Calculated properties

| formula | system | theory | R(Sb-Si) in the transition-state geometry, new bond [Å] | R(H-Si) in the transition-state geometry, new bond [Å] | transition-state interatomic distance of the Sb–H bond broken in the reaction [Å] | lower bound on the magnitude of the imaginary frequency at the transition state [cm⁻¹] |
|---|---|---|---|---|---|---|
| clean Si(001) 2×1 | reaction SbH3(g) → SbH2* + H* (dissociative adsorption) at the two atoms of one dimer (bare Si and bare Si), 2.36 nm² cell | r2SCAN+rVV10 | 2.60 | 2.25 | 1.80 | 776 |